xenon dichloride (XeCl₂) in P4₂/mnm by r2SCAN+D3 => density 2.31 g/cm³
LiMgPdSb in F-43m by r2SCAN => density 6.27 g/cm³, energy above competing phases 91 meV/atom, cohesive energy 3.09 eV/atom, states at Fermi level 0.10 per eV per atom
KPF6 in R-3 by r2SCAN+rVV10 => density 3.09 g/cm³, energy above competing phases -204 meV/atom, cohesive energy 4.29 eV/atom; vs measured: KPF6 (α, cubic, Pa-3): density = 2.591 g/cm³
La₃H₂S₂ in R-3m by r2SCAN => density 5.41 g/cm³, cohesive energy 4.91 eV/atom, states at Fermi level 0.417 per eV per atom
Ti₂O₃(OH)₂·2H₂O in Pmn2₁ by r2SCAN => density 2.66 g/cm³, energy above competing phases 38 meV/atom, cohesive energy 4.80 eV/atom
Cs₂HAsO₄·2H₂O in P2₁/c by r2SCAN+rVV10 => density 3.76 g/cm³, energy above competing phases -32 meV/atom, cohesive energy 3.86 eV/atom
BaCuZn₂ in R-3m by r2SCAN => density 5.88 g/cm³, cohesive energy 2.40 eV/atom, states at Fermi level 0.629 per eV per atom
NaSi5BO12 in P21 by r2SCAN+rVV10 => density 2.14 g/cm³, energy above competing phases 56 meV/atom, cohesive energy 6.35 eV/atom
K₂SrSb₂O₇ in C2/c by r2SCAN => density 4.24 g/cm³, cohesive energy 4.28 eV/atom
CsTaO₂F₂ in P-62m by r2SCAN+rVV10 => density 6.06 g/cm³, energy above competing phases -24 meV/atom, cohesive energy 6.07 eV/atom
Ba₂ZrNb₄O₉ in P4/mmm by r2SCAN => density 6.69 g/cm³, energy above competing phases 2 meV/atom, cohesive energy 6.77 eV/atom, states at Fermi level 0.16 per eV per atom
RbK₂TbCl₆ in R3 by r2SCAN => density 2.64 g/cm³
SrYB₄ in P6/mmm by r2SCAN => density 4.63 g/cm³, energy above competing phases 289 meV/atom, cohesive energy 5.37 eV/atom, states at Fermi level 0.29 per eV per atom
lutetium chloride (LuCl₃) in C2/m by r2SCAN+rVV10 => density 4.14 g/cm³, energy above competing phases -1119 meV/atom, cohesive energy 4.75 eV/atom; vs measured: density = 3.98 g/cm³ (given as specific gravity)
iron orthogermanate (Fe₂GeO₄) in Fd-3m by r2SCAN+U => density 5.50 g/cm³, energy above competing phases -43 meV/atom; vs measured: density = 5.55 g/cm³ (spinel)
DyRh₂Sn in Fm-3m by r2SCAN => density 11.23 g/cm³, energy above competing phases 11 meV/atom, states at Fermi level 0.52 per eV per atom
Hf₂AuBe₂ in I4/mmm by r2SCAN => density 11.74 g/cm³, energy above competing phases 576 meV/atom, cohesive energy 4.65 eV/atom, states at Fermi level 0.61 per eV per atom
YRu2As2 in I4/mmm by r2SCAN+rVV10 => density 8.47 g/cm³, energy above competing phases 76 meV/atom, cohesive energy 5.57 eV/atom, states at Fermi level 0.41 per eV per atom
Y₃MgN in Cmcm by r2SCAN+rVV10 => density 4.31 g/cm³, energy above competing phases 82 meV/atom, cohesive energy 4.71 eV/atom, states at Fermi level 0.71 per eV per atom
Li₄SrN₂ in I4₁/amd by r2SCAN => density 2.45 g/cm³, energy above competing phases -15 meV/atom, cohesive energy 3.05 eV/atom
PbInBSe4 in I-4 by r2SCAN+rVV10 => density 6.32 g/cm³, cohesive energy 3.73 eV/atom
Mg₃Al₂Si₆O₁₈ in Cccm by r2SCAN => density 2.54 g/cm³, energy above competing phases 19 meV/atom, cohesive energy 6.23 eV/atom
ScMoC₂ in P6₃/mmc by PBEsol => density 6.32 g/cm³, states at Fermi level 0.68 per eV per atom
CsZnAlF₆ in Imma by r2SCAN => density 4.34 g/cm³, energy above competing phases -39 meV/atom, cohesive energy 4.56 eV/atom
AlSBr in Pca2₁ by r2SCAN+rVV10 => density 2.92 g/cm³, energy above competing phases -9 meV/atom, cohesive energy 4.03 eV/atom
Sr2YN2 in P-3m1 by r2SCAN+rVV10 => density 4.37 g/cm³, energy above competing phases 61 meV/atom, cohesive energy 4.75 eV/atom, states at Fermi level 0.15 per eV per atom
BaCdSbAs in Imm2 by r2SCAN => density 6.20 g/cm³, energy above competing phases 10 meV/atom, cohesive energy 2.96 eV/atom
Na₂SrPdBi₄ in P4/nmm by r2SCAN+rVV10 => density 8.00 g/cm³, energy above competing phases 18 meV/atom, cohesive energy 2.87 eV/atom, states at Fermi level 0.47 per eV per atom
Y₂TeF₄ in R-3m by r2SCAN => density 5.84 g/cm³, energy above competing phases 51 meV/atom, cohesive energy 5.78 eV/atom
barium pyrosulfate (BaS₂O₇) in C2 by r2SCAN => density 3.68 g/cm³, energy above competing phases 27 meV/atom, cohesive energy 4.70 eV/atom
LiMg2Ir in Fm-3m by r2SCAN => density 6.54 g/cm³, energy above competing phases -53 meV/atom, cohesive energy 3.38 eV/atom, states at Fermi level 0.31 per eV per atom
KBa₄Nb₃S₁₂ in P1 by r2SCAN => density 3.27 g/cm³, energy above competing phases 14 meV/atom, cohesive energy 4.92 eV/atom